DFT results

* BiInTe [P3m1]: r2SCAN+rVV10 net magnetization 0.00 μ_B/atom